{"formula": "GaIn3As2Sb2", "sg": "C2/m", "case": "(100) face, 6.7 Å thick", "xc": "PBEsol", "remark": "doubtful", "work function [eV]": 4.20}
{"formula": "Ni4Co", "sg": "I4/m", "xc": "mBEEF", "density of states within about 0.2 eV of the Fermi level [states/eV per atom]": 0.912, "spin polarisation near the Fermi level [%]": -70.07, "largest spin moment on one atom [μB]": 1.893}
{"formula": "Au2La3As4", "case": "slab cut parallel to the (010) plane, slab thickness of about 8 Å, indexed in the ordered cell, As atoms nearest the surface replaced with Sb", "xc": "HSE06", "calculated band gap [eV]": 0.00}
{"formula": "GaCu3TiTa", "sg": "Amm2", "xc": "PBEsol+DMFT", "largest lasting moment of a d shell in the paramagnet [μB]": 0.357, "largest instantaneous moment of a d shell [μB]": 1.668, "mass enhancement of the quasiparticles": 1.140}
{"formula": "MoAl5", "sg": "P6322", "xc": "r²SCAN+SOC", "density of states within about 0.4 eV of the Fermi level [states/eV per atom]": 0.187}
{"formula": "rh-In2O3", "case": "Sc-for-In substitution, sublattice concentration 1/16", "xc": "HSE06", "remark": "doubtful: it includes the strain energy of another functional's geometry", "substitution energy [eV]": -5.13}
{"formula": "InSr5Ge2", "sg": "Fmmm", "xc": "PBEsol", "density of states within about 0.4 eV of the Fermi level [states/eV per atom]": 0.759}
{"formula": "AlPdMg2", "sg": "P63/mmc", "case": "(0001) face, 8.6 Å thick", "xc": "r2SCAN", "density of states within about 0.2 eV of the Fermi level [states/eV per atom]": 0.295}
{"formula": "Zn2HgS2Te", "sg": "Imm2", "case": "Ag-for-Hg substitution, sublattice concentration 1/5", "xc": "r2SCAN", "lattice constant a [Å]": 3.929, "lattice constant b [Å]": 12.45, "lattice constant c [Å]": 5.852, "mean distance from the doped site to its 4 nearest neighbours [Å]": 2.662, "change in volume per atom [%]": -1.324}
{"formula": "CoLuO3 perovskite", "sg": "Pnma", "case": "(100) face, 10.8 Å thick", "xc": "r2SCAN", "calculated band gap [eV]": 0.72}
{"formula": "Ni2Pt3CoFe2", "sg": "Pmmm", "xc": "PBEsol", "density of states within about 0.4 eV of the Fermi level [states/eV per atom]": 0.810, "spin polarisation near the Fermi level [%]": -38.12, "largest spin moment on one atom [μB]": 3.031}
{"formula": "NiCo4Ru5", "sg": "P4/m", "xc": "PBEsol", "formation energy [eV per atom]": 0.16}
{"formula": "BiSbSeTe2", "sg": "R-3m", "case": "2D slab, layer count 2", "xc": "r²SCAN+D3(BJ)", "mean electron effective mass [electron masses]": 0.10}
{"formula": "triclinic WCuO4", "sg": "P-1", "case": "In-for-Cu substitution, sublattice concentration 1/4", "xc": "r²SCAN+rVV10", "remark": "not the ground state", "net spin moment of the cell [μB]": 2, "largest spin moment on one atom [μB]": 0.547}
{"formula": "Zn2AgAu2Ca", "sg": "P-3m1", "case": "(10-10) face, 7.7 Å thick", "xc": "LDA", "work function [eV]": 4.11}
{"formula": "MoSnSe4", "sg": "Cm", "case": "neutral Mo-site vacancy, vs. pure elements, 36 atoms/cell", "xc": "r2SCAN", "remark": "doubtful: it includes the strain energy of another functional's geometry", "formation energy [eV]": 2.38}